Computed values

At the DFT (r2SCAN) level, the (111) surface of Hf4SbN4Te [P2/m] shows a work function of 4.50 eV.

According to DFT (r2SCAN), Sr5Ta4O15 [P-3c1] has a magnetic moment of 0.00 μB/atom.

According to DFT (r2SCAN), the (0001) face of WSi2N4 [P-6m2] has a surface energy of 0.04 J/m2.

According to hybrid DFT (HSE06), černýite (copper cadmium tin sulphide) has a calculated least direct gap of 1.09 eV and a calculated band gap with spin-orbit coupling of 1.08 eV. Measurements on it find a band gap of 1.24 eV (stannite, 300 K, direct, average or recommended value) and a band gap of 1.39 eV (tetragonal).